First-principles data

At the r2SCAN level, a film, in (001) orientation, of Au2Al (approximately 11 Å thick, with Cu on the outermost Au sites) shows a vacuum work function of 4.25 eV.

According to HSE06, a neutral Se vacancy (V_Se) (site 4 of 8) in a sheet of Zr2TaSnSe8 (36-atom simulation cell) has a vacuum work function of 5.19 eV.

According to PBEsol, the (100) surface of ScPd2Cu (I4/mmm) (10.1 Å film) has a vacuum work function of 3.97 eV.

According to WC, a (110)-oriented surface of tetragonal BaY4In5 (P4/mmm, #123) (10.7-Å-thick slab) has a vacuum work function of 2.82 eV.

At the r²SCAN+D3(BJ)+SOC level, the (11-20) surface of YScAu2Ge2 (P3m1) (4.4 Å film) shows a vacuum work function of 4.24 eV.

According to PBEsol, a (10-10)-oriented surface of hexagonal YbCuBi (P63mc, #186) (11.9-Å-thick slab) has a vacuum work function of 4.22 eV.

According to vdW-DF-cx, a film, in (010) orientation, of NiV2Se4 (approximately 8 Å thick, with Te on the outermost Se sites) has a vacuum work function of 4.71 eV.

At the HSE06 level, a (100)-oriented surface of tetragonal VGa3 (I4/mmm, #139) (3.7-Å-thick slab) shows a vacuum work function of 4.53 eV.

At the r²SCAN+SOC level, a (110)-oriented surface of cubic AgInBi (F-43m, #216) (9.6-Å-thick slab) shows a vacuum work function of 4.08 eV.

At the optB86b-vdW level, the (100) surface of YAu2Ga2 (P4/nmm) (10.6 Å film) shows a vacuum work function of 4.55 eV.

At the r²SCAN+D3(BJ)-ATM level, the (100) surface of CaPd2Zn2 (I4/mmm) (8.2 Å film) shows a vacuum work function of 3.73 eV.

According to HSE06, a film, in (110) orientation, of Zr4N (film thickness ~11 Å) has a vacuum work function of 2.99 eV.

According to GAM, the (100) surface of CaRhSiN (P4/nmm) (7.7 Å film) has a vacuum work function of 3.52 eV.

At the HISS level, a sheet of Hf2TaSe3Te3 (Cm) (2 layers) (remark: doubtful) shows a vacuum work function of 4.82 eV.

At the PBEsol level, the (010) surface of LaPdAuSn2 (P21/m) (9.2 Å film) shows a vacuum work function of 4.15 eV.

At the r2SCAN level, a (110)-oriented surface of tetragonal Sc5As4Se (I4/m, #87) (18.1-Å-thick slab) shows a vacuum work function of 3.76 eV.

According to HSE06, a (101)-oriented surface of tetragonal Hf2Au3 (P4/nmm, #129) (10.2-Å-thick slab) has a vacuum work function of 3.82 eV.

At the PBEsol level, a (010)-oriented surface of orthorhombic Mg4La2PtPd (Amm2, #38) (10.7-Å-thick slab) shows a vacuum work function of 3.28 eV.

At the PBEsol level, a (10-10)-oriented surface of hexagonal Sr6SiSn2 (P-62m, #189) (14.9-Å-thick slab) shows a vacuum work function of 2.45 eV.

At the v2-sregTM level, a (110)-oriented surface of tetragonal TiNbMoAl (P4mm, #99) (9.2-Å-thick slab) shows a vacuum work function of 4.74 eV.

According to HSE06, a (110)-oriented surface of tetragonal Ca4YSe5 (I4/m, #87) (13.0-Å-thick slab) (remark: doubtful) has a vacuum work function of 1.90 eV.

According to PBEsol, a (110)-oriented surface of tetragonal TiTa (P4/mmm, #123) (8.2-Å-thick slab) has a vacuum work function of 3.63 eV.

According to HISS, the (100) surface of Zn7Al (I4/mmm) (5.8 Å film) has a vacuum work function of 4.36 eV.

According to v2-sregTM, a two-dimensional structure of trigonal Ta2NiS4 (P-3m1, #164) (number of layers: 1) has a vacuum work function of 5.81 eV.